Computed values

Cu1 Ga2 Pd3(1 1 0) (space group P4/mmm, #123), 8.8 Å slab by HISS+SOC (remark: doubtful: it includes the strain energy of another functional's geometry) => surface energy 1.11 J m-2
Ge3 In1 (space group I4/mmm, #139) by PBEsol => average volume per atom 20.0 A^3/atom